Ge7SiC4 (P3m1), neutral C vacancy (site 4 of 4), 36-atom cell, from the pure elements by PBEsol -> ΔE_f 0.44 eV
Pd2AuAgSn4 (P2/m), neutral Au on the Ag site, supercell size: 32 atoms, reference: pure elements by PBEsol -> ΔE_f -0.44 eV
Ga8As7Sb (Pm), neutral As-on-Ga antisite (site 4 of 8), 32-atom cell, from the pure elements by r2SCAN+D3(BJ) (remark: doubtful: it includes the strain energy of another functional's geometry) -> ΔE_f 2.20 eV
Ba2YPdO6 (Fm-3m), neutral missing Pd atom, supercell size: 40 atoms, reference: pure elements by vdW-DF-cx (remark: doubtful: it includes the strain energy of another functional's geometry) -> ΔE_f 8.50 eV
CaZrIr2 (P4/mmm), neutral Zr on the Ir site, supercell size: 32 atoms, reference: pure elements by PET-OMat-S (machine-learned potential) -> ΔE_f 2.25 eV
K3Au3As2 (R-3m), neutral missing As atom, supercell size: 32 atoms, reference: pure elements by PBEsol+D3(BJ) (remark: doubtful: it includes the strain energy of another functional's geometry) -> ΔE_f 2.36 eV
ScZr3Pd12 (P4/mmm), neutral missing Zr atom (site 2 of 2), supercell size: 32 atoms, reference: pure elements by BEEF-vdW (remark: doubtful: it includes the strain energy of another functional's geometry) -> ΔE_f 4.02 eV
AgCuS6 (P-1), neutral missing S atom (next to 2 Cu and 1 S), supercell size: 32 atoms, reference: pure elements by r2SCAN (remark: doubtful: it includes the strain energy of another functional's geometry) -> ΔE_f 0.38 eV